With G0W0@r2SCAN, we obtain for NaBiO2 in C2/c (start: r²SCAN) a least direct gap by G0W0 from r2SCAN of 2.51 eV and an excess of the least direct gap over the band gap by G0W0 from r2SCAN of 0.00 eV.